crystal & space group & theory & result \\
\hline
ZnNi₃B₄O₁₀ & P1, triclinic & r2SCAN+U & largest atomic magnetic moment 1.72 μ_B; magnetization 0.00 T; energy of the lowest non-ferromagnetic order relative to the ferromagnetic state -3 meV per magnetic atom \\
Zn₂Mo₃O₈ & P6₃mc, hexagonal & r2SCAN+U & position of the strongest Raman peak above 50 cm⁻¹ 462 cm^-1; Raman scattering efficiency of the strongest peak above 50 cm⁻¹ 687.6 10⁻⁹ per cm and steradian; total Raman scattering efficiency above 50 cm⁻¹ (excluding LO modes) 4192.2 10⁻⁹ per cm and steradian; area of the dominant Raman line normalised to that of the whole spectrum 16 %; frequency of the highest optical mode at q = 0 neglecting LO–TO splitting 847 cm^-1 \\